Calculated properties

Q: What does r2SCAN+rVV10 give for orthorhombic BaMgO5Y2 (space group Pnma)?
A: The computed energy gap is 4.00 eV.

Q: What does G0W0 with spin-orbit coupling give for monoclinic AgGaS3Zn (space group Cm)?
A: The computed energy gap is 2.10 eV.

Q: What does HSE give for monoclinic CuNa4O3 (space group Cc)?
A: The computed energy gap is 2.75 eV.

Q: What does HSE give for triclinic GaLiMo2O8 (space group P-1)?
A: The computed energy gap is 5.03 eV.

Task: estimate the r2SCANh result for monoclinic K4(CO3)2·3H2O (space group C2/c).
Answer: computed energy gap 5.77 eV

Task: estimate the HSE result for orthorhombic Nb3O15Sb5 (space group Pnc2).
Answer: computed energy gap 2.72 eV

Task: estimate the HSE result for CaB2C2 (space group I4/mcm).
Answer: computed energy gap 0.98 eV

Q: What does HSE give for monoclinic IO5Sm (space group C2/c) (remark: 4f levels left out)?
A: The computed energy gap is 3.21 eV.

Task: estimate the r2SCAN+rVV10 result for orthorhombic Cu2K2SnTe4 (space group Fmm2).
Answer: computed energy gap 0.24 eV

Q: What does HSE give for orthorhombic GaRh2 (space group Pnma)?
A: The computed energy gap is 0.00 eV.

Q: What does HSE06+D3 give for monoclinic AsSbSe3 (space group P2_1/c)?
A: The computed energy gap is 1.34 eV.

Task: estimate the r2SCAN+rVV10 result for monoclinic Ge3PbS4 (space group Pm).
Answer: computed energy gap 1.10 eV

Task: estimate the r2SCAN+rVV10 result for tetragonal CuNaTe2 (space group P4/nmm).
Answer: computed energy gap 0.00 eV

Q: What does r²SCAN give for shandite-type Pd3S2Tl2?
A: The computed energy gap is 0.00 eV.

Q: What does HSE give for rhombohedral In6O12Re (space group R-3)?
A: The computed energy gap is 1.27 eV.

Task: estimate the HSE result for orthorhombic AsLi3O4 (space group Pmn2_1).
Answer: computed energy gap 6.47 eV

Q: What does HSE give for orthorhombic SSiY2 (space group Cmcm)?
A: The computed energy gap is 0.00 eV.

Q: What does r2SCAN+rVV10 give for triclinic RbSbSe2 (space group P-1)?
A: The computed energy gap is 1.72 eV.

Q: What does HSE give for monoclinic ordered BeGe0.5Si0.5N2 (space group Pc)?
A: The computed energy gap is 6.07 eV.

Task: estimate the HSE result for monoclinic BeGe2N4Zn (space group Pc).
Answer: computed energy gap 4.04 eV

Task: estimate the an optimally tuned hybrid with spin-orbit coupling result for orthorhombic InS3Sb (space group Pnma).
Answer: computed energy gap 2.24 eV

Q: What does HSE give for trigonal Br3InK (space group P-3)?
A: The computed energy gap is 3.32 eV.

Task: estimate the r²SCAN result for tetragonal Ni4Ru3 (space group I4/mmm).
Answer: computed energy gap 0.00 eV

Q: What does r²SCAN give for alpha-GeMg2O4?
A: The computed energy gap is 4.29 eV.
As measured, GeMg2O4 (spinel, Fd-3m) has an optical gap of 5.1 eV (film, spectroscopic ellipsometry).